Simulation summary

| Compound | Space group | System | Method | V/N [Å3/atom] |
|---|---|---|---|---|
| intermetallic VFeNi$_{6}$ | Fm-3m | - | PBEsol | 10.7 |
| Hf$_{3}$SnSe$_{8}$ (hafnium tin selenide) | P-3m1 | biaxial ε$_{∥}$ = +1.6%, (0001) plane | PBE+D3(BJ) | 25.4 |